Computed values

At the r²SCAN+rVV10 level, CoNiTe4 [P2/m] shows a ΔH_f of -0.22 eV per atom.